DFT results

crystal	case	functional	mean polar displacement of the anions from their fluorite sites [Å]	mean in-plane stress (positive if tensile) [GPa]
orthorhombic Pca2₁ ZrO2	(101) film at -2% biaxial strain	r²SCAN+rVV10	0.305	-8.2